Calculated properties

rubidium cadmium arsenide RbCdAs [P4/nmm]; r2SCAN+rVV10; modulus of rigidity (G) 16 GPa; elastic modulus (E) 40 GPa
tau-boride Al₃Co₂₀B₆; DFT-r2SCAN; modulus of rigidity (G) 109 GPa; elastic modulus (E) 281 GPa
C₂₁N [P1̄], non-spin-polarized; r2SCAN+rVV10; modulus of rigidity (G) 122 GPa; elastic modulus (E) 293 GPa
Be6P3N [P-1]; DFT-r2SCAN; modulus of rigidity (G) 75 GPa; elastic modulus (E) 183 GPa